Computed values

When the Cl_Se–Hᵢ pair in ZnSe (charge 0, C2v symmetry, atom: the defect's H, with 2 Zn as neighbours) is calculated with DFT (r2SCAN), the bond angle Zn-H-Zn is 165 degrees.